Calculations on Na₂TaO₃ [C2/m, monoclinic] with DFT-r2SCAN yield an energy of formation of -2.42 eV per atom.

Calculations on ZrSi₃O₈ [Pm, monoclinic] with DFT-PBE yield an energy of formation of -2.75 eV per atom.

With PET-OMat-S (machine-learned potential), we obtain for TiNb₄CN₄ [C2/m, monoclinic] an energy of formation of -1.04 eV per atom.

With PBE+U, we obtain for Cu₂MnInF₇ [Imma, orthorhombic] an energy of formation of -2.18 eV per atom.

With vdW-DF2, we obtain for Mg₂Zn₃O₅ [R3m, rhombohedral] an energy of formation of -2.41 eV per atom.

With r²SCAN+rVV10, we obtain for LiFeHf₂O₆ [R3, rhombohedral] (remark: doubtful: it includes the strain energy of another functional's geometry) an energy of formation of -2.96 eV per atom.

With DFT-PBEsol, we obtain for NaBiTi₂O₆ [R3, rhombohedral] an energy of formation of -2.50 eV per atom.

Calculations on HgZn3O4 [P3m1] with DFT-PBE yield an energy of formation of -1.08 eV per atom.